| compound | system | theory | remark | result |
|---|---|---|---|---|
| gaseous ZnHF | name: fluorohydridozinc | ωB97X-D3(BJ) | - | zero point energy (ZPE) 0.226 eV |
| gaseous TaF2(NH2) | name: amidodifluorotantalum | ωB97X-D3(BJ) | - | zero point energy (ZPE) 0.780 eV; ω_min (harmonic) 148 1/cm; ω_max (harmonic) 3666 1/cm |
| gaseous MoO2(NMe2)⁺ | singlet, cation of: (dimethylamido)dioxomolybdenum | ωB97X-D3(BJ) | - | zero point energy (ZPE) 2.441 eV |
| gaseous IrOI2⁺ | singlet, cation of: diiodooxoiridium | ωB97X-D3(BJ) | a ground state's spin is unsure | zero point energy (ZPE) 0.122 eV |
| gaseous Ru(CO)3(PMe3) | name: tricarbonyl(trimethylphosphine)ruthenium | ωB97X-D3(BJ) | - | zero point energy (ZPE) 3.831 eV |
| gaseous FeCpH(CO)2 | name: dicarbonyl(cyclopentadienyl)hydridoiron | ωB97X-D3(BJ) | - | zero point energy (ZPE) 3.043 eV |
| gaseous GeCl3(NEt2)⁺ | doublet, cation of: trichloro(diethylamino)germane | ωB97X-D3(BJ) | the ion is at best metastable | zero point energy (ZPE) 3.932 eV |
| gaseous Mo(O)HCl⁺ | quartet, rearranged, cation of: chlorohydridooxomolybdenum | ωB97X-D3(BJ) | - | zero point energy (ZPE) 0.393 eV |
| gaseous Zn(NHtBu)⁺ | singlet, cation of: (tert-butylamido)zinc | ωB97X-D3(BJ) | the ion is at best metastable | zero point energy (ZPE) 3.746 eV |
| gaseous Hf(GeH3)Cl3 | name: trichloro(germyl)hafnium | ωB97X-D3(BJ) | - | zero point energy (ZPE) 0.721 eV; ω_min (harmonic) 60 1/cm; ω_max (harmonic) 2154 1/cm |
| gaseous Ta(iPr)F4⁺ | doublet, cation of: tetrafluoro(isopropyl)tantalum | ωB97X-D3(BJ) | - | zero point energy (ZPE) 2.742 eV |
| gaseous Rh(MeCp)2⁻ | triplet, anion of: bis(methylcyclopentadienyl)rhodium | ωB97X-D3(BJ) | a ground state's spin is unsure | zero point energy (ZPE) 5.960 eV |
| gaseous Ga(OH)2⁺ | singlet, cation of: dihydroxogallium | ωB97X-D3(BJ) | - | zero point energy (ZPE) 0.713 eV; ω_min (harmonic) 142 1/cm; ω_max (harmonic) 3823 1/cm |
| gaseous GaBr3(NCMe) | name: (acetonitrile)tribromogallium | ωB97X-D3(BJ) | - | zero point energy (ZPE) 1.369 eV |
| gaseous SiMe3(acac)⁻ | doublet, anion of: (acetylacetonato)trimethylsilane | ωB97X-D3(BJ) | - | zero point energy (ZPE) 6.035 eV |
| gaseous FeCl2(CO)4 | name: tetracarbonyldichloroiron | ωB97X-D3(BJ) | - | zero point energy (ZPE) 1.007 eV |
| gaseous La(iPrCp)⁺ | doublet, rearranged, cation of: (isopropylcyclopentadienyl)lanthanum | ωB97X-D3(BJ) | - | zero point energy (ZPE) 4.609 eV |
| gaseous TaO(OH)2⁺ | singlet, cation of: dihydroxooxotantalum | ωB97X-D3(BJ) | - | zero point energy (ZPE) 0.817 eV; ω_min (harmonic) 182 1/cm; ω_max (harmonic) 3866 1/cm |
| gaseous Pt(MeCp)Me2⁺ | singlet, cation of: dimethyl(methylcyclopentadienyl)platinum | ωB97X-D3(BJ) | - | zero point energy (ZPE) 5.086 eV |
| gaseous Pt(acac) | name: (acetylacetonato)platinum | ωB97X-D3(BJ) | - | zero point energy (ZPE) 3.078 eV |
| gaseous TaF5(NMe3)⁺ | doublet, in loosely held pieces, cation of: pentafluoro(trimethylamine)tantalum | ωB97X-D3(BJ) | - | zero point energy (ZPE) 3.582 eV |
| gaseous Ta(NtBu)(NH2)3 | name: triamido(tert-butylimido)tantalum | ωB97X-D3(BJ) | - | zero point energy (ZPE) 5.491 eV |
| gaseous LaBr⁺ | doublet, cation of: lanthanum monobromide | ωB97X-D3(BJ) | - | zero point energy (ZPE) 0.018 eV; ωe 286 1/cm |
| gaseous GaMe2(NH3)⁺ | singlet, cation of: amminedimethylgallium | ωB97X-D3(BJ) | - | zero point energy (ZPE) 3.020 eV |
| gaseous Si(iBu)Cl2⁺ | singlet, cation of: dichloro(isobutyl)silicon | ωB97X-D3(BJ) | - | zero point energy (ZPE) 3.457 eV |
| gaseous Zn(CH2Ph)Cl⁺ | doublet, cation of: (benzyl)chlorozinc | ωB97X-D3(BJ) | - | zero point energy (ZPE) 3.253 eV |
| gaseous Pt(O2CH)⁻ | singlet, rearranged, anion of: (formato)platinum | ωB97X-D3(BJ) | - | zero point energy (ZPE) 0.619 eV; ω_min (harmonic) 128 1/cm; ω_max (harmonic) 2966 1/cm |
| gaseous GaMe2Br | name: bromodimethylgallium | ωB97X-D3(BJ) | - | zero point energy (ZPE) 1.985 eV |
| gaseous WEtCl5 | name: pentachloro(ethyl)tungsten | ωB97X-D3(BJ) | - | zero point energy (ZPE) 1.969 eV |
| gaseous Ti(OH)4⁻ | doublet, anion of: tetrahydroxotitanium | ωB97X-D3(BJ) | - | zero point energy (ZPE) 1.380 eV |
| gaseous SiFClBr2⁺ | doublet, cation of: dibromochlorofluorosilane | ωB97X-D3(BJ) | - | zero point energy (ZPE) 0.206 eV; ω_min (harmonic) 109 1/cm; ω_max (harmonic) 1018 1/cm |
| gaseous Bi(SH) | name: (sulfanyl)bismuth | ωB97X-D3(BJ) | - | zero point energy (ZPE) 0.232 eV |